{"compound": "β-manganous sulfide", "space_group": "F-43m", "method": "revTPSS", "TO phonon wavenumber at the Brillouin zone centre [cm⁻¹]": 287}
{"compound": "cadmium(II) telluride", "method": "PET-MAD, harmonic, on a structure that the potential relaxed and DFT didn't", "TO phonon wavenumber at the Brillouin zone centre [cm⁻¹]": 132, "experiment": "zone-centre TO phonon = 143 cm⁻¹ (zincblende, single crystal, 300 K, far-infrared reflectivity)"}
{"compound": "perovskite potassium trifluoromagnesate", "space_group": "Pm-3m", "method": "DFT (r2SCAN)", "remark": "the highest polar mode's", "TO phonon wavenumber at the Brillouin zone centre [cm⁻¹]": 475}
{"compound": "SiP2O7", "space_group": "Pa-3", "method": "HSE06+D3", "remark": "the highest polar mode's", "TO phonon wavenumber at the Brillouin zone centre [cm⁻¹]": 1247}
{"compound": "aluminium arsenide", "method": "PBE0", "TO phonon wavenumber at the Brillouin zone centre [cm⁻¹]": 362, "experiment": "zone-centre TO phonon = 361.7 cm⁻¹ (cubic, 298 K, Raman scattering)"}
{"compound": "trigonal rubidium hexafluorozirconate", "space_group": "P-3m1", "method": "RPBE", "remark": "the highest polar mode's", "TO phonon wavenumber at the Brillouin zone centre [cm⁻¹]": 454}
{"compound": "rock-salt RbCl", "space_group": "Fm-3m", "method": "DFT (LDA)", "TO phonon wavenumber at the Brillouin zone centre [cm⁻¹]": 132, "experiment": "zone-centre TO phonon = 116 cm⁻¹ (infrared reflectivity oscillator fit)"}
{"compound": "elemental silicon", "method": "PBE0", "TO phonon wavenumber at the Brillouin zone centre [cm⁻¹]": 531, "LO phonon frequency at Γ [cm⁻¹]": 531, "experiment": "zone-centre TO phonon = 520 cm⁻¹ (diamond, single crystal, Raman), zone-centre LO phonon = 520 cm⁻¹ (Raman scattering)"}
{"compound": "orthorhombic antimony selenide iodide", "space_group": "Pnma", "method": "r2SCAN+D4", "remark": "the highest polar mode's", "TO phonon wavenumber at the Brillouin zone centre [cm⁻¹]": 221}
{"compound": "B1 ytterbium(II) telluride", "method": "B3LYP", "TO phonon wavenumber at the Brillouin zone centre [cm⁻¹]": 91.8, "experiment": "zone-centre TO phonon = 98 cm⁻¹ (IR)"}
{"compound": "NiO", "space_group": "Fm-3m", "method": "PBE+D3", "remark": "D3 may have made this false", "TO phonon wavenumber at the Brillouin zone centre [cm⁻¹]": 345, "experiment": "zone-centre TO phonon = 400 cm⁻¹ (298 K, green NiO, infrared)"}
{"compound": "rocksalt lanthanum monosulphide", "method": "MS2", "TO phonon wavenumber at the Brillouin zone centre [cm⁻¹]": 262}